Calculated properties

## gas-phase dissociative electron attachment e⁻ + Ru(acac)(CO) → Ru(acac)⁻ + CO, acac: acetylacetonato
PBE0-D3(BJ)//ωB97X-D3(BJ) results
remark: not checked against measurements
thermochemical threshold at 0 K: 1.97 eV

## Ge(111), with one H on each top Ge atom, reaction Ge-H* + Hf(NMe2)4 → Ge-Hf(NMe2)3* + HNMe2 (ligand exchange on a hydrogen-ended surface), 1.25 nm² supercell
RPBE//r2SCAN+rVV10 results
remark: not checked against measurements
adsorption energy before reaction (negative if bound): 0.62 eV
reaction energy from separated reactants to separated products: 0.43 eV
reaction energy to the adsorbed product state, referenced to the separated reactants, before desorption: 0.90 eV
energy cost of desorbing the gaseous product from the surface: -0.46 eV